Computed values

DFT (PBEsol) predicts that the Co<sub>Ru</sub> defect (next to 4 Al and 4 Ti) in orthorhombic TiTaRu<sub>2</sub>Al<sub>2</sub> in Pmm2, No. 25 (12.5% Co substitution) has a N(E) within ~0.4 eV of E<sub>F</sub> of 0.564 states/eV per atom.
DFT-LDA gives a nanosheet of orthorhombic Cu<sub>2</sub>WS<sub>2</sub>Se<sub>2</sub> in Fmm2, No. 42 (layer count 2) a calculated minimum vertical band gap of 1.480 eV.
DFT (PBE) predicts that orthorhombic Fe<sub>2</sub>PtPd (110) in Pmmm, No. 47 (8.7 Å thin film) has a N(E) within ~0.2 eV of E<sub>F</sub> of 0.897 states/eV per atom and a maximum site-projected spin moment of 3.034 μ_B.
PBE+D3(BJ) predicts that rhombohedral HfZrTiSe<sub>6</sub> in R3, No. 146 has a V/N of 23 Å^3/atom.
PET-OMAD-S+D3(BJ) (machine-learned potential) predicts that rhombohedral Cd<sub>5</sub>SSe<sub>2</sub>Te<sub>2</sub> (11-20) in R3m, No. 160 (8.9 Å thin film) has a surface energy per unit area of 0.5 J/m².
DFT (PBE) predicts that the (110) surface of galena (PbS) in Fm-3m (6.4 Å film) has a vacuum work function of 4.3 eV. In the lab, PbS (Fm-3m) shows a work function of 4.8 eV.
DFT-LDA predicts that orthorhombic BiSeCl (010) in Pnma, No. 62 (8.3 Å thin film) has an E<sub>vac</sub> − E<sub>CBM</sub> of 4.2 eV.
rev-vdW-DF2 gives hexagonal MnBi (10-10) in P6<sub>3</sub>/mmc, No. 194 (14.9 Å thin film) (remark: doubtful: it includes the strain energy of another functional's geometry) a surface energy per unit area of 0.9 J/m².